O6TeW (10-10) surface (R-3), 5.9 Å film
functional: PBE
remark: doubtful: it includes the strain energy of another functional's geometry
surface energy: 0.50 J/m2

CoMn (11-20) surface (P-6m2), 8.5 Å film
functional: PBEsol
remark: doubtful
surface energy: 3.89 J/m2

Ga3Pt2 (0001) surface (P-3m1), 20.9 Å film
functional: MACE-MPA-0 (machine-learned potential)
surface energy: 0.93 J/m2

Cd2SSe (110) surface (P4/mmm), 5.5 Å film
functional: LDA
remark: doubtful: it includes the strain energy of another functional's geometry
surface energy: 0.39 J/m2

PtSiTi (110) surface (F-43m), 4.2 Å film
functional: revPBE
remark: doubtful: it includes the strain energy of another functional's geometry
surface energy: 1.83 J/m2

Ti2CN (R-3m), (11-20) surface, 7.6 Å film
functional: PBE
surface energy: 3.09 J/m2

BaGeO3 (001) surface (P212121), 19.3 Å film
functional: LDA
remark: doubtful: it includes the strain energy of another functional's geometry
surface energy: 0.46 J/m2

AsNbPTa (010) surface (Imm2), 6.8 Å film
functional: r²SCAN
surface energy: 2.55 J/m2

O5Ta2 (010) surface (Cmmm), 19.5 Å film
functional: MACE-MPA-0 (machine-learned potential)
surface energy: 0.69 J/m2

α-SSn (110) surface (Pnma), 3.8 Å film
functional: MACE-MPA-0 (machine-learned potential)
surface energy: 0.20 J/m2

alpha-B (0001) surface (R-3m), 8.3 Å film
functional: PBEsol
surface energy: 3.67 J/m2

PtSnTe4 (100) surface (C2/m), 16.4 Å film
functional: PBEsol
surface energy: 0.13 J/m2